First-principles data

Crystal & Case & Method & Remark & Result \\
\hline
2H-phase WSe2 (P63/mmc) with 12.5% substitution of V for W (dopant density 2.0×10²¹ cm⁻³) & ordered uncharged dopants in a bulk layered crystal, r2SCAN+rVV10-optimized lattice of the undoped material, spin-orbit effects ignored & HSE06 on r²SCAN+rVV10 geometries & not checked against measurements; the valence band edge is ill-defined & calculated mean energy of the minority-spin impurity band in the gap (above the valence band edge) 0.27 eV; calculated bottom of the minority-spin impurity band in the gap (above the valence band edge) 0.17 eV; calculated top of the minority-spin impurity band in the gap (above the valence band edge) 0.69 eV; filling of the minority-spin impurity band in the gap 0.0 %; share on V of the minority-spin impurity band in the gap 18 %; share on V's neighbors of the minority-spin impurity band in the gap 16 % \\
SiGe (F-43m) with Cd on 1.56% of the Si sites (3.7×10²⁰ cm⁻³) & ordered alloy, periodic array of neutral dopants, at the undoped r2SCAN lattice, no spin-orbit coupling & TASK on r²SCAN geometries & not checked against measurements; its carriers are neither clearly free nor bound; the valence band edge is ill-defined & calculated mean energy of the minority-spin impurity band in the gap (above the valence band edge) 0.12 eV; calculated bottom of the minority-spin impurity band in the gap (above the valence band edge) -0.04 eV; calculated top of the minority-spin impurity band in the gap (above the valence band edge) 0.32 eV; filling of the minority-spin impurity band in the gap 38 %; share on Cd of the minority-spin impurity band in the gap 12 %; share on Cd's neighbors of the minority-spin impurity band in the gap 30 % \\
InAlP2 (P-4m2) with Ge replacing 6.25% of the P atoms, i.e. 1.4×10²¹ Ge atoms per cm³ & periodically doped ordered alloy, neutral impurities, r2SCAN cell parameters from before doping, excluding SOC & TASK on r²SCAN geometries & not checked against measurements; its carriers are neither clearly free nor bound; the valence band edge is ill-defined & calculated mean energy of the minority-spin impurity band in the gap (above the valence band edge) 0.35 eV; calculated bottom of the minority-spin impurity band in the gap (above the valence band edge) 0.18 eV; calculated top of the minority-spin impurity band in the gap (above the valence band edge) 0.68 eV; filling of the minority-spin impurity band in the gap 9 %; share on Ge of the minority-spin impurity band in the gap 27 %; share on Ge's neighbors of the minority-spin impurity band in the gap 24 % \\
3C-SiC (F-43m) with O on 1.56% of the Si sites (7.6×10²⁰ cm⁻³) & periodic array of neutral dopants, at the undoped r2SCAN lattice, site symmetry mm2, no spin-orbit coupling & DFT (r2SCAN) & not checked against measurements & calculated mean energy of the minority-spin impurity band in the gap (above the valence band edge) 1.66 eV; calculated bottom of the minority-spin impurity band in the gap (above the valence band edge) 1.37 eV; calculated top of the minority-spin impurity band in the gap (above the valence band edge) 1.78 eV; filling of the minority-spin impurity band in the gap 0.0 %; share on O of the minority-spin impurity band in the gap 9 %; share on O's neighbors of the minority-spin impurity band in the gap 44 % \\
cubic BN (F-43m) with a 3.12% Mg fraction on the B sublattice (2.7×10²¹ cm⁻³) & neutral dopants on a regular lattice, r2SCAN cell of the dopant-free crystal, SOC off & LAK on r²SCAN geometries & not checked against measurements; its carriers are neither clearly free nor bound; the valence band edge is ill-defined & calculated mean energy of the minority-spin impurity band in the gap (above the valence band edge) 0.17 eV; calculated bottom of the minority-spin impurity band in the gap (above the valence band edge) 0.06 eV; calculated top of the minority-spin impurity band in the gap (above the valence band edge) 0.36 eV; filling of the minority-spin impurity band in the gap 53 %; share on Mg of the minority-spin impurity band in the gap 5 %; share on Mg's neighbors of the minority-spin impurity band in the gap 41 % \\